| Formula | System | Theory | Remark | Result |
|---|---|---|---|---|
| Sr/F-terminated diamond(110) Schottky junction | - | r2SCAN with HSE06 band edges | this method failed its lab check | n-type SBH 1.28 eV; p-type SBH 4.02 eV |
| tetragonal MoSi₂(001)/orthorhombic SrSnO₃(001) | - | r2SCAN+rVV10 with HSE06 band edges | this method failed a lab check: a barrier's change between two metals on one substrate | n-type SBH 0.12 eV; p-type SBH 3.45 eV |
| Ge(111)/PdGe(001) heterointerface with C atoms occupying Ge sites | areal density 1.2 × 10¹⁴ cm⁻² | DFT (r2SCAN) | another sort of site lies lower; the Fermi level reaches a band edge; an idealized interface; this method failed its lab check | electron barrier height 0.35 eV; hole barrier height 0.00 eV |
| TiO₂(001) (anatase type)/Co(0001) interface | - | r2SCAN+rVV10 with HSE06 band edges | - | n-type SBH 0.33 eV |
| ZrMo₂/SiGe(001) Schottky junction | - | r2SCAN with HSE06 band edges | this method failed its lab check | n-type SBH 0.51 eV; p-type SBH 0.52 eV |
| monoclinic Nb₂Se(001)/t-ZrO₂(001) | - | r2SCAN+rVV10 with HSE06 band edges | this method failed a lab check: a barrier's change between two metals on one substrate | n-type SBH 0.86 eV; p-type SBH 4.84 eV |
| Ni2B on AlSb(001) | - | r2SCAN with HSE06 band edges | this method failed its lab check | n-type SBH 1.06 eV; p-type SBH 0.51 eV |
| ZrN/SiGe(110) Schottky junction | - | r2SCAN with HSE06 band edges | this method failed its lab check | n-type SBH 0.71 eV; p-type SBH 0.32 eV |
| ScIn3 on SiGe(110) | - | r2SCAN with HSE06 band edges | this method failed its lab check | n-type SBH 0.54 eV; p-type SBH 0.49 eV |
| cubic CoSi₂(110)/rhombohedral GeTe(112̄0) | - | r2SCAN+rVV10 with HSE06 band edges | this method failed a lab check: a barrier's change between two metals on one substrate | n-type SBH 0.70 eV |
| Fddd TiGe2(111) on P63mc AlN(10-10) | - | r2SCAN+rVV10 with HSE06 band edges | this method failed a lab check: a barrier's change between two metals on one substrate | n-type SBH 2.33 eV; p-type SBH 3.32 eV |
| face-centered cubic Rh(110)/MgAgAs-type HoAuSn(110) | - | r2SCAN+rVV10 with HSE06 band edges | this method failed a lab check: a barrier's change between two metals on one substrate; 4f levels left out | n-type SBH 0.16 eV; p-type SBH -0.12 eV |
| P6/mmm NdGa2(0001) on P-3m1 HfS2(0001) | - | r2SCAN+rVV10 with HSE06 band edges | this method failed a lab check: a barrier's change between two metals on one substrate; 4f levels left out | n-type SBH 0.24 eV; p-type SBH 1.61 eV |
| trigonal ZrTe₂(0001)/hexagonal BeO(101̄0) | - | r2SCAN+rVV10 with HSE06 band edges | this method failed a lab check: a barrier's change between two metals on one substrate | n-type SBH 6.03 eV; p-type SBH 3.57 eV |
| Pm-3m TiRu(100) on Pca21 HfO2(100) | - | r2SCAN+rVV10 with HSE06 band edges | this method failed a lab check: a barrier's change between two metals on one substrate | n-type SBH 1.64 eV; p-type SBH 4.40 eV |
| Y5Si3 on Si(001), with segregated Sb | - | r2SCAN with HSE06 band edges | this method failed its lab check | n-type SBH 0.18 eV; p-type SBH 0.94 eV |